When the (11-20) surface of Ti4SnC2P [P-6m2] (6.3 Å film) is calculated with r²SCAN+D3(BJ)-ATM, the N(E) within ~0.2 eV of E$_{F}$ is 0.656 states/eV per atom.
When Ge substituting for Ga in beta-GaS [P63/mmc] (1 in 16) is calculated with rMS-RPBEl (remark: doubtful: it includes the strain energy of another functional's geometry), the substitution energy is 1.97 eV.